Computed values

Within r2SCAN+rVV10, a freestanding HfO<sub>2</sub> membrane with (001) faces and 4 cation layers, derived from the monoclinic P21/c polymorph (H<sub>2</sub>O adsorbed on both faces, 2 per 26 Å² on each) (remark: not checked against measurements; sensitive to the arrangement of H) is found to have a magnitude of the difference between its faces' vacuum levels of 0.01 eV and a change in ionisation energy from the bare film (from the bulk band edge, mean of both faces) of -1.52 eV.